Computed values

formula, symmetry, case, functional, long-wave refractive index by DMFT
triclinic TaMnO₄, #2, "double counting: following, kelvin: 600, wavelength: 633", "r2SCAN+DMFT at 600 K with no U on the anions, paramagnetic, at long wavelengths", 2.33